Simulation summary

- monoclinic MnPuCl6 [C2/m, monoclinic]: r2SCAN+U+rVV10 hole DOS effective mass 6.6 m_0, 300 K effective density of valence-band states NV 4.2e+20 cm⁻³, valence-band separation Ev1 − Ev2 within the VBM spin channel 0.01 eV
- SrCd2Br6 [C2/m]: r2SCAN+rVV10 hole DOS effective mass 3.1 m_0, 300 K effective density of valence-band states NV 1.4e+20 cm⁻³, splitting of the top two valence bands 0.01 eV
- C7H5KOS [C2/c]: r2SCAN+rVV10 hole DOS effective mass 15 m_0, 300 K effective density of valence-band states NV 1.4e+21 cm⁻³, splitting of the top two valence bands 0.00 eV
- monoclinic MgICl [C2/m, monoclinic]: r2SCAN+rVV10 hole DOS effective mass 3.1 m_0, 300 K effective density of valence-band states NV 1.4e+20 cm⁻³, splitting of the top two valence bands 0.33 eV
- monoclinic BiSAt [P21/m, monoclinic]: r2SCAN+rVV10 hole DOS effective mass 3.8 m_0, 300 K effective density of valence-band states NV 1.9e+20 cm⁻³, splitting of the top two valence bands 0.01 eV
- monoclinic Y(SH)2I [P21/m, monoclinic]: r2SCAN+rVV10 hole DOS effective mass 2.6 m_0, 300 K effective density of valence-band states NV 1e+20 cm⁻³, splitting of the top two valence bands 0.00 eV
- C4H9CuNO3 [P21/c]: r2SCAN+rVV10 hole DOS effective mass 16 m_0, 300 K effective density of valence-band states NV 1.6e+21 cm⁻³, valence-band separation Ev1 − Ev2 within the VBM spin channel 0.00 eV
- PbIn2Br2Cl2 [C2/m]: r2SCAN+rVV10 hole DOS effective mass 2.1 m_0, 300 K effective density of valence-band states NV 7.5e+19 cm⁻³, splitting of the top two valence bands 0.83 eV
- monoclinic Ti3O5(OH)2 [C2/m, monoclinic]: r2SCAN+rVV10 hole DOS effective mass 14 m_0, 300 K effective density of valence-band states NV 1.4e+21 cm⁻³, splitting of the top two valence bands 0.00 eV
- monoclinic BiScIn2S6 [P21/m, monoclinic]: r2SCAN+rVV10 hole DOS effective mass 2.8 m_0, 300 K effective density of valence-band states NV 1.2e+20 cm⁻³, splitting of the top two valence bands 0.05 eV
- orthorhombic ErSI [Pmmn, orthorhombic]: r2SCAN+rVV10 hole DOS effective mass 1.6 m_0, 300 K effective density of valence-band states NV 4.9e+19 cm⁻³, splitting of the top two valence bands 0.00 eV
- Pd2Se3 [Pmmn]: r2SCAN+rVV10 hole DOS effective mass 1.4 m_0, 300 K effective density of valence-band states NV 4.4e+19 cm⁻³, splitting of the top two valence bands 0.46 eV
- orthorhombic AuInTe2 [Pbcn, orthorhombic]: r2SCAN+rVV10 hole DOS effective mass 1.9 m_0, 300 K effective density of valence-band states NV 6.8e+19 cm⁻³, splitting of the top two valence bands 0.00 eV
- orthorhombic LiHgI3 [Cmc21, orthorhombic]: r2SCAN+rVV10 hole DOS effective mass 3.2 m_0, 300 K effective density of valence-band states NV 1.5e+20 cm⁻³, splitting of the top two valence bands 0.00 eV
- orthorhombic C2H5Li2NO6S [Pna21, orthorhombic]: r2SCAN+rVV10 hole DOS effective mass 13 m_0, 300 K effective density of valence-band states NV 1.2e+21 cm⁻³, splitting of the top two valence bands 0.00 eV
- monoclinic CaSb2O4 [C2/m, monoclinic]: r2SCAN+rVV10 hole DOS effective mass 2.2 m_0, 300 K effective density of valence-band states NV 8.2e+19 cm⁻³, splitting of the top two valence bands 0.02 eV
- NbS2ICl [P-1]: r2SCAN+rVV10 hole DOS effective mass 5.7 m_0, 300 K effective density of valence-band states NV 3.4e+20 cm⁻³, splitting of the top two valence bands 0.54 eV
- PbCN2 [Pnma]: r2SCAN+rVV10 hole DOS effective mass 4.8 m_0, 300 K effective density of valence-band states NV 2.6e+20 cm⁻³, splitting of the top two valence bands 0.00 eV
- In2Te5(I): r2SCAN+rVV10 hole DOS effective mass 1.7 m_0, 300 K effective density of valence-band states NV 5.3e+19 cm⁻³, splitting of the top two valence bands 0.00 eV
- orthorhombic OsOCl2 [Immm, orthorhombic]: r2SCAN+rVV10 hole DOS effective mass 4.8 m_0, 300 K effective density of valence-band states NV 2.6e+20 cm⁻³, valence-band separation Ev1 − Ev2 within the VBM spin channel 0.00 eV
- monoclinic PbN2I2 [C2/m, monoclinic]: r2SCAN+rVV10 hole DOS effective mass 8.0 m_0, 300 K effective density of valence-band states NV 5.7e+20 cm⁻³, splitting of the top two valence bands 0.52 eV
- orthorhombic TlH2SCl [Pmma, orthorhombic]: r2SCAN+rVV10 hole DOS effective mass 0.65 m_0, 300 K effective density of valence-band states NV 1.3e+19 cm⁻³, splitting of the top two valence bands 0.88 eV
- NH4NaPO3F·H2O [Pc]: r2SCAN+rVV10 hole DOS effective mass 16 m_0, 300 K effective density of valence-band states NV 1.6e+21 cm⁻³, splitting of the top two valence bands 0.00 eV
- triclinic HoTe2O5Cl [P-1, triclinic]: r2SCAN+rVV10 hole DOS effective mass 1.6 m_0, 300 K effective density of valence-band states NV 5.2e+19 cm⁻³, splitting of the top two valence bands 0.06 eV
- monoclinic HoBiI6 [C2, monoclinic]: r2SCAN+rVV10 hole DOS effective mass 4.2 m_0, 300 K effective density of valence-band states NV 2.1e+20 cm⁻³, splitting of the top two valence bands 0.02 eV
- triclinic Fe3IBr7 [P1, triclinic]: r2SCAN+U+rVV10 hole DOS effective mass 3.6 m_0, 300 K effective density of valence-band states NV 1.7e+20 cm⁻³, valence-band separation Ev1 − Ev2 within the VBM spin channel 0.04 eV
- monoclinic SmYNBr3 [C2/m, monoclinic]: r2SCAN+rVV10 hole DOS effective mass 7.0 m_0, 300 K effective density of valence-band states NV 4.7e+20 cm⁻³, splitting of the top two valence bands 0.37 eV
- monoclinic Ni2PtS6 [C2/m, monoclinic]: r2SCAN+rVV10 hole DOS effective mass 3.6 m_0, 300 K effective density of valence-band states NV 1.7e+20 cm⁻³, splitting of the top two valence bands 0.18 eV
- monoclinic LiSO3F [C2/m, monoclinic]: r2SCAN+rVV10 hole DOS effective mass 8.2 m_0, 300 K effective density of valence-band states NV 5.9e+20 cm⁻³, splitting of the top two valence bands 0.05 eV
- monoclinic Pd2GeO6 [C2/m, monoclinic]: r2SCAN+rVV10 hole DOS effective mass 5.0 m_0, 300 K effective density of valence-band states NV 2.8e+20 cm⁻³, splitting of the top two valence bands 0.39 eV
- monoclinic TlNbOCl4 [C2, monoclinic]: r2SCAN+rVV10 hole DOS effective mass 1.0 m_0, 300 K effective density of valence-band states NV 2.6e+19 cm⁻³, splitting of the top two valence bands 0.71 eV
- In3TeCl7 [Cm]: r2SCAN+rVV10 hole DOS effective mass 2.5 m_0, 300 K effective density of valence-band states NV 9.9e+19 cm⁻³, splitting of the top two valence bands 0.00 eV